Calculated properties

## Mn2AuAl in Pmmm, (110) surface, 4.5 Å film
PBEsol results
surface energy: 1.5 J/m²

## CoFeSi4(11-20) surface in R-3m, No. 166, 5.7 Å thick layer
r²SCAN results
remark: doubtful
surface energy: 1.8 J/m²

## BCo(100) surface in Pnma, No. 62, 5.2 Å thick layer
SevenNet-0 (machine-learned potential) results
surface energy: 2.7 J/m²

## InN3ScY(11-20) surface in P3m1, No. 156, 6.7 Å thick layer
PET-OMAD-S (machine-learned potential) results
surface energy: 2.0 J/m²

## rutile CrO2(100) surface, 11.0 Å thick layer
PBEsol results
surface energy: 1.1 J/m²

## α-NaS(10-10) surface in P-62m, No. 189, 17.7 Å thick layer
LDA results
remark: doubtful: it includes the strain energy of another functional's geometry
surface energy: 0.5 J/m²

## Al2AsInP2(11-20) surface in P3m1, No. 156, 8.0 Å thick layer
LDA results
remark: doubtful: it includes the strain energy of another functional's geometry
surface energy: 0.9 J/m²

## CdZn2SSe2 in P3m1, (11-20) surface, 10.1 Å film
PBEsol results
surface energy: 0.4 J/m²

## SrHg in Pm-3m, (110) surface, 5.7 Å film
PBE results
surface energy: 0.5 J/m²

## ordered KCl0.6Br0.4(100) surface in C2/m, No. 12, 6.6 Å thick layer
r²SCAN results
surface energy: 0.4 J/m²

## AlTb3(111) surface in Pm-3m, No. 221, 5.5 Å thick layer
PBE results
surface energy: 0.9 J/m²

## ordered Hf0.5Ti0.5O2(010) surface in P21/m, No. 11, 7.3 Å thick layer
PBEsol results
remark: doubtful: it includes the strain energy of another functional's geometry
surface energy: 0.7 J/m²

## CuO in P42/mmc, (101) surface, 10.1 Å film
PBE results
surface energy: 0.8 J/m²

## C2GePb3(11-20) surface in P3m1, No. 156, 5.9 Å thick layer
r²SCAN results
surface energy: 0.0 J/m²

## MgZnO2 in R3m, (11-20) surface, 6.5 Å film
LDA results
remark: doubtful: it includes the strain energy of another functional's geometry
surface energy: 1.3 J/m²

## CoNiPd(11-20) surface in P3m1, No. 156, 6.6 Å thick layer
MACE-MPA-0 (machine-learned potential) results
surface energy: 1.8 J/m²

## Au2Cu3(001) surface in C2/m, No. 12, 11.1 Å thick layer
PW91 results
remark: doubtful: it includes the strain energy of another functional's geometry
surface energy: 1.4 J/m²
experimental value: Cu0.6Au0.4 (alloy): mean surface energy = 0.93 J/m² (1123 K)

## chalcopyrite As2MgSn(110) surface, 6.5 Å thick layer
SevenNet-0 (machine-learned potential) results
surface energy: 0.5 J/m²

## InGa4As5 in R3m, (11-20) surface, 6.2 Å film
PBE results
surface energy: 0.5 J/m²

## HfSi4V(010) surface in Amm2, No. 38, 7.1 Å thick layer
PET-OMat-S (machine-learned potential) results
surface energy: 1.7 J/m²

## MoTaW(010) surface in Fmm2, No. 42, 9.1 Å thick layer
PET-OMAD-S (machine-learned potential) results
surface energy: 3.0 J/m²

## CoFeNi(010) surface in Imm2, No. 44, 7.0 Å thick layer
PBEsol results
surface energy: 2.8 J/m²

## RuNiGeSi in P21, (001) surface, 9.4 Å film
PBE results
remark: doubtful: it includes the strain energy of another functional's geometry
surface energy: 1.5 J/m²

## PbSnTe2(110) surface in P4/mmm, No. 123, 12.7 Å thick layer
CHGNet 0.3.0 (machine-learned potential) results
surface energy: 0.1 J/m²

## rutile O2W(100) surface, 7.4 Å thick layer
BLYP results
remark: doubtful: it includes the strain energy of another functional's geometry
surface energy: 1.5 J/m²

## Ta2O5 in Pmmn, (010) surface, 19.7 Å film
PBEsol results
remark: doubtful: it includes the strain energy of another functional's geometry
surface energy: 0.8 J/m²

## LaPd2Sb2(100) surface in P4/nmm, No. 129, 7.1 Å thick layer
r²SCAN+rVV10 results
remark: doubtful: it includes the strain energy of another functional's geometry
surface energy: 1.0 J/m²

## Si2N2O in Cmc21, (010) surface, 8.2 Å film
PBE results
remark: doubtful: it includes the strain energy of another functional's geometry
surface energy: 2.0 J/m²

## gamma-N3Nb4(100) surface in I4/mmm, No. 139, 4.4 Å thick layer
PET-OMat-S (machine-learned potential) results
surface energy: 1.4 J/m²

## GeNiPtSi(100) surface in Pmn21, No. 31, 7.1 Å thick layer
MACE-MPA-0 (machine-learned potential) results
surface energy: 1.4 J/m²

## B1 ClLi(001) surface, 10.3 Å thick layer
PBEsol results
surface energy: 0.2 J/m²

## cubic GeTe in Fm-3m, (100) surface, 12.0 Å film
PBE results
remark: doubtful: it includes the strain energy of another functional's geometry
surface energy: 0.1 J/m²